Simulation summary

According to MACE-MPA-0 (machine-learned potential), Ti8Co6PdPt [P2/m] (remark: doubtful) has a ΔE_mix vs. R-3m Ti4Co3Pt and R-3m Ti4Co3Pd of -0.386 meV atom⁻¹.